We ran r2SCAN on BaPd2Ag [R-3m] and found that its Re(ε) at 633 nm is 0.95 and its imaginary part of the dielectric function at 633 nm is 8.1.
When cubic PrCr₂Al₂₀ [Fd-3m] is calculated with r2SCAN, the ħω_p is 3.06 eV, the r.m.s. Fermi speed is 3.88 ×10⁵ m/s, the product of resistivity and mean free path is 23.0 ×10⁻¹⁶ Ω m² and the transport spin polarization is -10 %.
When tetragonal Mg₄Ni₃Cu [P4/mmm] is calculated with r2SCAN, the average Bader volume of Mg is 5.5 Å3, the average Bader volume of Ni is 22.9 Å3 and the average Bader volume of Cu is 22.2 Å3.
When YMg4Ag5 [P4/mmm] is calculated with r2SCAN, the small-sphere absorption in water over the 400–700 nm range is 22 μm²/μm³ and the small-sphere absorption in water over the 700–1350 nm range is 3.2 μm²/μm³.
When Sr3Mn2MoO9 [P-3m1] is calculated with r2SCAN+U, the zz component of the Mn electric-field-gradient tensor in its principal axis system is -0.39 ×10²¹ V/m², the Mn-site field-gradient asymmetry parameter is 0.00, the Mn NQCC (absolute value) is 3.07 MHz, the highest ν_NQR(Mn) is 0.922 MHz, the zz component of the Mo electric-field-gradient tensor in its principal axis system is 0.12 ×10²¹ V/m² and the Mo-site field-gradient asymmetry parameter is 0.00.
We ran r2SCAN+rVV10 on orthorhombic KHg₂AlS₄ [I222] and found that its formation energy is -0.85 eV per atom.
We ran r2SCAN+rVV10 on triclinic C₁₄H₁₇NO₆S [P-1] and found that its effective hole mass at 7 degrees from the direction perpendicular to the a–c plane is 29 m₀.
We ran r2SCAN on cubic YNi₂Sn [Fm-3m] and found that its unscreened Drude plasma energy is 3.92 eV, its lowest-energy plasmon is 14.25 eV, its −ε′/ε″ (633 nm) is 0.30, its solar absorptance α_s (opaque) is 46 %, its T_vis of a 10 nm film is 37 % and its average interband ε₂ between 800 and 2500 nm is 29.
When orthorhombic Mn₂Fe₃Ga₃ [Pmmm] is calculated with r2SCAN, the average Mn Bader charge is 0.33 e, the average Fe Bader charge is -0.02 e and the average Ga Bader charge is -0.20 e.
When Y3RuAg2 [P4/mmm] is calculated with r2SCAN, the imaginary part of the dielectric constant due to interband transitions at 3 eV is 7.4 and the imaginary part of the dielectric constant due to interband transitions at 5 eV is 8.0.
We ran r2SCAN on tetragonal YZn₂Ga₂ [I4/mmm] and found that its bulk modulus B is 86 GPa.
We ran HSE06 on Tl2PdI2Br2 [Pmm2] and found that its calculated minimum direct energy gap is 1.70 eV, its calculated band gap with SOC is 1.21 eV and its calculated lowest direct bandgap including spin-orbit interaction is 1.51 eV.
When orthorhombic Y₂ScPtGa₃Ge₂ [Amm2] is calculated with r2SCAN, the Pt–Ga nearest-neighbor distance is 2.61 Å, the Ga–Ge nearest-neighbor distance is 2.69 Å, the Sc–Pt nearest-neighbor distance is 2.73 Å and the Y–Pt nearest-neighbor distance is 2.93 Å.
We ran r2SCAN+rVV10 on monoclinic NaCa₂PuTe₄ [P2/m] and found that its Pu-site μ_spin magnitude (incl. SOC) is 4.79 μ_B.
When orthorhombic YNi₂Al₁₀ [Cmcm] is calculated with r2SCAN, the formation energy is -0.35 eV per atom.
When TlZrF5 [P21/c] is calculated with r2SCAN, the calculated minimum direct energy gap is 5.27 eV and the calculated band gap with SOC is 4.94 eV.
When TiZn4 [Imma] is calculated with r2SCAN, the titanium 3d occupation number per atom is 3.5, the band center ε_3d − E_F of occupied Ti states is -1.30 eV, the zinc 3d occupation number per atom is 10 and the band center ε_3d − E_F of occupied Zn states is -7.45 eV.
When monoclinic NbVCo₂Sn₂ [Pm] is calculated with r2SCAN, the DOS effective mass m_d* of the conduction band is 0.63 m₀, the effective density of states in the conduction band at 300 K is 1.3e+19 per cm³, the ΔE to next CB is 0.06 eV, the m_h* is 1.6 m₀, the hole DOS effective mass is 2.7 m₀ and the effective density of states for holes at T = 300 K is 1.1e+20 per cm³.
We ran r2SCAN on BiCuOS [C2221] and found that its Cu–S nearest-neighbor distance is 2.13 Å and its Bi–O nearest-neighbor distance is 2.31 Å.
We ran r2SCAN on monoclinic CsBe₂InF₈ [C2/m] and found that its DOS effective mass m_d* of the conduction band is 0.92 m₀, its effective density of states in the conduction band at 300 K is 2.2e+19 per cm³, its ΔE to next CB is 2.52 eV, its m_h* is 19 m₀, its hole DOS effective mass is 25 m₀ and its effective density of states for holes at T = 300 K is 3.1e+21 per cm³.
When hexagonal Mg₂RhGa [P6₃/mmc] is calculated with r2SCAN, the zz component of the Mg electric-field-gradient tensor in its principal axis system is -0.64 ×10²¹ V/m², the Mg-site field-gradient asymmetry parameter is 0.00, the Mg NQCC (absolute value) is 3.08 MHz, the highest ν_NQR(Mg) is 0.925 MHz, the zz component of the Rh electric-field-gradient tensor in its principal axis system is -2.73 ×10²¹ V/m² and the Rh-site field-gradient asymmetry parameter is 0.00.
We ran r2SCAN on Zr12In3Sb [Pmmm] and found that its zirconium 4d occupation number per atom is 3.1, its band center ε_4d − E_F of occupied Zr states is -1.44 eV, its indium 5s occupation number per atom is 1.1, its band center ε_5s − E_F of occupied In states is -6.27 eV, its indium 5p occupation number per atom is 2.6 and its band center ε_5p − E_F of occupied In states is -2.24 eV.
We ran r2SCAN+U+rVV10 on monoclinic AlCrCl₆ [C2] and found that its average Bader volume of Al is 4.1 Å3, its average Bader volume of Cr is 9.0 Å3 and its average Bader volume of Cl is 27.4 Å3.
We ran r2SCAN on tetragonal CrRh₂Pd [P4/mmm] and found that its imaginary part of the dielectric constant due to interband transitions at 0.5 eV is 144, its imaginary part of the dielectric constant due to interband transitions at 0.75 eV is 83, its imaginary part of the dielectric constant due to interband transitions at 1 eV is 67, its imaginary part of the dielectric constant due to interband transitions at 1.25 eV is 52, its imaginary part of the dielectric constant due to interband transitions at 1.5 eV is 40 and its imaginary part of the dielectric constant due to interband transitions at 2 eV is 28.